{"compound": "S3SeZn4", "space_group": "R3m, rhombohedral", "system": "holes in the valence band", "method": "HSE06 + SOC", "Seebeck coefficient (1e+18 cm⁻³ doping, 900 K) [μV/K]": 592, "Seebeck coefficient (1e+19 cm⁻³ doping, 900 K) [μV/K]": 395, "Seebeck coefficient (1e+20 cm⁻³ doping, 900 K) [μV/K]": 211, "Seebeck coefficient (1e+21 cm⁻³ doping, 900 K) [μV/K]": 85}
{"compound": "YBiSe3 (yttrium bismuth selenide)", "space_group": "P2_1/m, monoclinic", "system": "n-type carriers", "method": "r²SCAN + SOC", "remark": "The undoped crystal's own electrons and holes change the coefficient by 10 μV/K or more up to 10¹⁸ per cm³ at 900 K, and the second set's often at heavier doping and lower temperature too. Those values hang on the gap, and on giving electrons and holes the same relaxation time. r2SCAN usually makes a gap too narrow. HSE06 gives these bands a gap of 1.04 eV", "Seebeck coefficient (1e+18 cm⁻³ doping, 900 K) [μV/K]": -409, "Seebeck coefficient (1e+19 cm⁻³ doping, 900 K) [μV/K]": -395, "Seebeck coefficient (1e+20 cm⁻³ doping, 900 K) [μV/K]": -211, "Seebeck coefficient (1e+21 cm⁻³ doping, 900 K) [μV/K]": -58}
{"compound": "RbLuS2 (rubidium lutetium sulfide)", "space_group": "R-3m, rhombohedral", "system": "holes in the valence band", "method": "r²SCAN + SOC", "Seebeck coefficient (1e+18 cm⁻³ doping, 900 K) [μV/K]": 698, "Seebeck coefficient (1e+19 cm⁻³ doping, 900 K) [μV/K]": 500, "Seebeck coefficient (1e+20 cm⁻³ doping, 900 K) [μV/K]": 306, "Seebeck coefficient (1e+21 cm⁻³ doping, 900 K) [μV/K]": 138}
{"compound": "MgZn2O3 (magnesium zinc oxide)", "space_group": "P-3m1, trigonal", "system": "n-type carriers", "method": "HSE06 + SOC", "Seebeck coefficient (1e+18 cm⁻³ doping, 900 K) [μV/K]": -472, "Seebeck coefficient (1e+19 cm⁻³ doping, 900 K) [μV/K]": -278, "Seebeck coefficient (1e+20 cm⁻³ doping, 900 K) [μV/K]": -110}
{"compound": "Sr2InNbO6", "space_group": "P21/c", "system": "holes", "method": "r²SCAN + SOC", "Seebeck coefficient (1e+18 cm⁻³ doping, 900 K) [μV/K]": 879, "Seebeck coefficient (1e+19 cm⁻³ doping, 900 K) [μV/K]": 681, "Seebeck coefficient (1e+20 cm⁻³ doping, 900 K) [μV/K]": 483, "Seebeck coefficient (1e+21 cm⁻³ doping, 900 K) [μV/K]": 287}
{"compound": "cubic BZO", "space_group": "Pm-3m, cubic", "system": "holes in the valence band", "method": "HSE06 + SOC", "Seebeck coefficient (1e+18 cm⁻³ doping, 900 K) [μV/K]": 852, "Seebeck coefficient (1e+19 cm⁻³ doping, 900 K) [μV/K]": 654, "Seebeck coefficient (1e+20 cm⁻³ doping, 900 K) [μV/K]": 455, "Seebeck coefficient (1e+21 cm⁻³ doping, 900 K) [μV/K]": 258}
{"compound": "Ag2SSe2Sn", "space_group": "Cmc2_1, orthorhombic", "system": "n-type carriers", "method": "HSE06 + SOC", "Seebeck coefficient (1e+18 cm⁻³ doping, 900 K) [μV/K]": -359, "Seebeck coefficient (1e+19 cm⁻³ doping, 900 K) [μV/K]": -194, "Seebeck coefficient (1e+20 cm⁻³ doping, 900 K) [μV/K]": -70}
{"compound": "C8H16Au2N8Zn", "space_group": "C2/m", "system": "holes", "method": "r²SCAN + SOC", "Seebeck coefficient (1e+18 cm⁻³ doping, 900 K) [μV/K]": 664, "Seebeck coefficient (1e+19 cm⁻³ doping, 900 K) [μV/K]": 466, "Seebeck coefficient (1e+20 cm⁻³ doping, 900 K) [μV/K]": 265, "Seebeck coefficient (1e+21 cm⁻³ doping, 900 K) [μV/K]": 45}
{"compound": "P3RhSi3", "space_group": "P2_1, monoclinic", "system": "n-type carriers", "method": "r²SCAN + SOC", "Seebeck coefficient (1e+18 cm⁻³ doping, 900 K) [μV/K]": -721, "Seebeck coefficient (1e+19 cm⁻³ doping, 900 K) [μV/K]": -527, "Seebeck coefficient (1e+20 cm⁻³ doping, 900 K) [μV/K]": -330, "Seebeck coefficient (1e+21 cm⁻³ doping, 900 K) [μV/K]": -146}
{"compound": "langasite-type strontium tantalum gallium silicate", "system": "n-type carriers", "method": "r²SCAN + SOC", "Seebeck coefficient (1e+18 cm⁻³ doping, 900 K) [μV/K]": -641, "Seebeck coefficient (1e+19 cm⁻³ doping, 900 K) [μV/K]": -444, "Seebeck coefficient (1e+20 cm⁻³ doping, 900 K) [μV/K]": -254, "Seebeck coefficient (1e+21 cm⁻³ doping, 900 K) [μV/K]": -97}
{"compound": "MgCdTe2 (magnesium cadmium telluride)", "space_group": "R3m, rhombohedral", "system": "holes in the valence band", "method": "HSE06 + SOC", "Seebeck coefficient (1e+18 cm⁻³ doping, 900 K) [μV/K]": 640, "Seebeck coefficient (1e+19 cm⁻³ doping, 900 K) [μV/K]": 442, "Seebeck coefficient (1e+20 cm⁻³ doping, 900 K) [μV/K]": 253, "Seebeck coefficient (1e+21 cm⁻³ doping, 900 K) [μV/K]": 96}
{"compound": "ZrOF2", "space_group": "Pca21", "system": "electrons", "method": "HSE06 + SOC", "Seebeck coefficient (1e+18 cm⁻³ doping, 900 K) [μV/K]": -849, "Seebeck coefficient (1e+19 cm⁻³ doping, 900 K) [μV/K]": -650, "Seebeck coefficient (1e+20 cm⁻³ doping, 900 K) [μV/K]": -452, "Seebeck coefficient (1e+21 cm⁻³ doping, 900 K) [μV/K]": -253}
{"compound": "kalicinite (potassium hydrogen carbonate)", "system": "holes in the valence band", "method": "HSE06 + SOC", "remark": "The holes are so heavy that they may hop rather than move in bands, which the calculation assumes", "Seebeck coefficient (1e+18 cm⁻³ doping, 900 K) [μV/K]": 799, "Seebeck coefficient (1e+19 cm⁻³ doping, 900 K) [μV/K]": 601, "Seebeck coefficient (1e+20 cm⁻³ doping, 900 K) [μV/K]": 402, "Seebeck coefficient (1e+21 cm⁻³ doping, 900 K) [μV/K]": 201}
{"compound": "BaZnOTe", "space_group": "P63mc", "system": "holes", "method": "r²SCAN + SOC", "Seebeck coefficient (1e+18 cm⁻³ doping, 900 K) [μV/K]": 586, "Seebeck coefficient (1e+19 cm⁻³ doping, 900 K) [μV/K]": 389, "Seebeck coefficient (1e+20 cm⁻³ doping, 900 K) [μV/K]": 201, "Seebeck coefficient (1e+21 cm⁻³ doping, 900 K) [μV/K]": 78}
{"compound": "ThOS", "space_group": "P4/nmm", "system": "electrons", "method": "r²SCAN + SOC", "Seebeck coefficient (1e+18 cm⁻³ doping, 900 K) [μV/K]": -557, "Seebeck coefficient (1e+19 cm⁻³ doping, 900 K) [μV/K]": -360, "Seebeck coefficient (1e+20 cm⁻³ doping, 900 K) [μV/K]": -175}
{"compound": "lanthanum hydride oxide (LaHO)", "space_group": "P4/nmm, tetragonal", "system": "n-type carriers", "method": "r²SCAN + SOC", "Seebeck coefficient (1e+18 cm⁻³ doping, 900 K) [μV/K]": -613, "Seebeck coefficient (1e+19 cm⁻³ doping, 900 K) [μV/K]": -416, "Seebeck coefficient (1e+20 cm⁻³ doping, 900 K) [μV/K]": -232, "Seebeck coefficient (1e+21 cm⁻³ doping, 900 K) [μV/K]": -112}
{"compound": "FeP4Si4", "space_group": "P1, triclinic", "system": "n-type carriers", "method": "r²SCAN + SOC", "remark": "The undoped crystal's own electrons and holes change the coefficient by 10 μV/K or more up to 10¹⁸ per cm³ at 900 K, and the second set's often at heavier doping and lower temperature too. Those values hang on the gap, and on giving electrons and holes the same relaxation time. r2SCAN usually makes a gap too narrow. HSE06 gives these bands a gap of 1.76 eV", "Seebeck coefficient (1e+18 cm⁻³ doping, 900 K) [μV/K]": -689, "Seebeck coefficient (1e+19 cm⁻³ doping, 900 K) [μV/K]": -507, "Seebeck coefficient (1e+20 cm⁻³ doping, 900 K) [μV/K]": -312, "Seebeck coefficient (1e+21 cm⁻³ doping, 900 K) [μV/K]": -142}
{"compound": "scandium sesquitelluride (Sc2Te3)", "space_group": "R-3, rhombohedral", "system": "holes in the valence band", "method": "r²SCAN + SOC", "remark": "The undoped crystal's own electrons and holes change the coefficient by 10 μV/K or more up to 10¹⁸ per cm³ at 300 K, up to 10¹⁹ at 600 K and up to 10²⁰ at 900 K, and the second set's often at heavier doping and lower temperature too. Those values hang on the gap, and on giving electrons and holes the same relaxation time. r2SCAN usually makes a gap too narrow. HSE06 gives these bands a gap of 0.56 eV", "Seebeck coefficient (1e+18 cm⁻³ doping, 900 K) [μV/K]": 102, "Seebeck coefficient (1e+19 cm⁻³ doping, 900 K) [μV/K]": 114, "Seebeck coefficient (1e+20 cm⁻³ doping, 900 K) [μV/K]": 128}
{"compound": "Ag2MgS4Si", "space_group": "I-42m, tetragonal", "system": "holes in the valence band", "method": "r²SCAN + SOC", "Seebeck coefficient (1e+18 cm⁻³ doping, 900 K) [μV/K]": 780, "Seebeck coefficient (1e+19 cm⁻³ doping, 900 K) [μV/K]": 582, "Seebeck coefficient (1e+20 cm⁻³ doping, 900 K) [μV/K]": 385, "Seebeck coefficient (1e+21 cm⁻³ doping, 900 K) [μV/K]": 196}
{"compound": "GeS3Sn", "space_group": "P2_1/c, monoclinic", "system": "holes in the valence band", "method": "r²SCAN + SOC", "Seebeck coefficient (1e+18 cm⁻³ doping, 900 K) [μV/K]": 631, "Seebeck coefficient (1e+19 cm⁻³ doping, 900 K) [μV/K]": 433, "Seebeck coefficient (1e+20 cm⁻³ doping, 900 K) [μV/K]": 244, "Seebeck coefficient (1e+21 cm⁻³ doping, 900 K) [μV/K]": 98}
{"compound": "lanthanum trifluoride (LaF3)", "space_group": "P6_3/mmc, hexagonal", "system": "n-type carriers", "method": "r²SCAN + SOC", "remark": "The electrons are so heavy that they may hop rather than move in bands, which the calculation assumes", "Seebeck coefficient (1e+18 cm⁻³ doping, 900 K) [μV/K]": -968, "Seebeck coefficient (1e+19 cm⁻³ doping, 900 K) [μV/K]": -770, "Seebeck coefficient (1e+20 cm⁻³ doping, 900 K) [μV/K]": -572, "Seebeck coefficient (1e+21 cm⁻³ doping, 900 K) [μV/K]": -373}
{"compound": "As7In8P", "space_group": "F-43m, cubic", "system": "holes in the valence band", "method": "HSE06 + SOC", "Seebeck coefficient (1e+18 cm⁻³ doping, 900 K) [μV/K]": 17, "Seebeck coefficient (1e+19 cm⁻³ doping, 900 K) [μV/K]": 402, "Seebeck coefficient (1e+20 cm⁻³ doping, 900 K) [μV/K]": 238, "Seebeck coefficient (1e+21 cm⁻³ doping, 900 K) [μV/K]": 98}
{"compound": "elpasolite BiCs2F6Na", "space_group": "Fm-3m, cubic", "system": "n-type carriers", "method": "r²SCAN + SOC", "Seebeck coefficient (1e+18 cm⁻³ doping, 900 K) [μV/K]": -722, "Seebeck coefficient (1e+19 cm⁻³ doping, 900 K) [μV/K]": -523, "Seebeck coefficient (1e+20 cm⁻³ doping, 900 K) [μV/K]": -326, "Seebeck coefficient (1e+21 cm⁻³ doping, 900 K) [μV/K]": -136}
{"compound": "Ba2NF", "space_group": "R-3m", "system": "holes", "method": "r²SCAN + SOC", "remark": "The undoped crystal's own electrons and holes change the coefficient by 10 μV/K or more up to 10¹⁹ per cm³ at 900 K, and the second set's often at heavier doping and lower temperature too. Those values, of which some even have their sign reversed, hang on the gap, and on giving electrons and holes the same relaxation time. r2SCAN usually makes a gap too narrow. HSE06 gives these bands a gap of 1.89 eV", "Seebeck coefficient (1e+18 cm⁻³ doping, 900 K) [μV/K]": -261, "Seebeck coefficient (1e+19 cm⁻³ doping, 900 K) [μV/K]": 641, "Seebeck coefficient (1e+20 cm⁻³ doping, 900 K) [μV/K]": 490, "Seebeck coefficient (1e+21 cm⁻³ doping, 900 K) [μV/K]": 292}
{"compound": "AsP3Sn2Zn2", "space_group": "C2, monoclinic", "system": "n-type carriers", "method": "r²SCAN + SOC", "Seebeck coefficient (1e+18 cm⁻³ doping, 900 K) [μV/K]": -479, "Seebeck coefficient (1e+19 cm⁻³ doping, 900 K) [μV/K]": -316, "Seebeck coefficient (1e+20 cm⁻³ doping, 900 K) [μV/K]": -219}
{"compound": "C18H24CdN10O6", "space_group": "P-1, triclinic", "system": "n-type carriers", "method": "r²SCAN + SOC", "remark": "The electrons are so heavy that they may hop rather than move in bands, which the calculation assumes", "Seebeck coefficient (1e+18 cm⁻³ doping, 900 K) [μV/K]": -770, "Seebeck coefficient (1e+19 cm⁻³ doping, 900 K) [μV/K]": -571, "Seebeck coefficient (1e+20 cm⁻³ doping, 900 K) [μV/K]": -372, "Seebeck coefficient (1e+21 cm⁻³ doping, 900 K) [μV/K]": -163}
{"compound": "Mg3ZnO4 (magnesium zinc oxide)", "space_group": "Pm-3m, cubic", "system": "n-type carriers", "method": "HSE06 + SOC", "Seebeck coefficient (1e+18 cm⁻³ doping, 900 K) [μV/K]": -483, "Seebeck coefficient (1e+19 cm⁻³ doping, 900 K) [μV/K]": -288, "Seebeck coefficient (1e+20 cm⁻³ doping, 900 K) [μV/K]": -117}
{"compound": "Zn3In2Te6 (zinc indium telluride)", "space_group": "R3, rhombohedral", "system": "holes in the valence band", "method": "r²SCAN + SOC", "remark": "The undoped crystal's own electrons and holes change the coefficient by 10 μV/K or more up to 10¹⁸ per cm³ at 900 K, and the second set's often at heavier doping and lower temperature too. Those values hang on the gap, and on giving electrons and holes the same relaxation time. r2SCAN usually makes a gap too narrow. HSE06 gives these bands a gap of 1.25 eV", "Seebeck coefficient (1e+18 cm⁻³ doping, 900 K) [μV/K]": 596, "Seebeck coefficient (1e+19 cm⁻³ doping, 900 K) [μV/K]": 429, "Seebeck coefficient (1e+20 cm⁻³ doping, 900 K) [μV/K]": 237, "Seebeck coefficient (1e+21 cm⁻³ doping, 900 K) [μV/K]": 82}
{"compound": "cadmium(II) selenide (CdSe)", "space_group": "Fm-3m, cubic", "system": "n-type carriers", "method": "r²SCAN + SOC", "remark": "The undoped crystal's own electrons and holes change the coefficient by 10 μV/K or more up to 10¹⁹ per cm³ at 300 K, up to 10²⁰ at 600 K and up to 10²⁰ at 900 K, and the second set's often at heavier doping and lower temperature too. Those values, of which some even have their sign reversed, hang on the overlap, and on giving electrons and holes the same relaxation time. r2SCAN can close a real gap. HSE06 gives these bands a gap of 0.27 eV", "Seebeck coefficient (1e+18 cm⁻³ doping, 900 K) [μV/K]": 16, "Seebeck coefficient (1e+19 cm⁻³ doping, 900 K) [μV/K]": 12, "Seebeck coefficient (1e+20 cm⁻³ doping, 900 K) [μV/K]": -33}
{"compound": "2H-molybdenum sulfoselenide", "space_group": "P6_3mc, hexagonal", "system": "holes in the valence band", "method": "HSE06 + SOC", "Seebeck coefficient (1e+18 cm⁻³ doping, 900 K) [μV/K]": 604, "Seebeck coefficient (1e+19 cm⁻³ doping, 900 K) [μV/K]": 410, "Seebeck coefficient (1e+20 cm⁻³ doping, 900 K) [μV/K]": 220, "Seebeck coefficient (1e+21 cm⁻³ doping, 900 K) [μV/K]": 91}
{"compound": "KP2S6Sb", "space_group": "P2_1, monoclinic", "system": "n-type carriers", "method": "r²SCAN + SOC", "Seebeck coefficient (1e+18 cm⁻³ doping, 900 K) [μV/K]": -736, "Seebeck coefficient (1e+19 cm⁻³ doping, 900 K) [μV/K]": -537, "Seebeck coefficient (1e+20 cm⁻³ doping, 900 K) [μV/K]": -338, "Seebeck coefficient (1e+21 cm⁻³ doping, 900 K) [μV/K]": -135}
{"compound": "SrAu2O4", "space_group": "I41/a", "system": "holes", "method": "r²SCAN + SOC", "Seebeck coefficient (1e+18 cm⁻³ doping, 900 K) [μV/K]": 869, "Seebeck coefficient (1e+19 cm⁻³ doping, 900 K) [μV/K]": 671, "Seebeck coefficient (1e+20 cm⁻³ doping, 900 K) [μV/K]": 473, "Seebeck coefficient (1e+21 cm⁻³ doping, 900 K) [μV/K]": 278}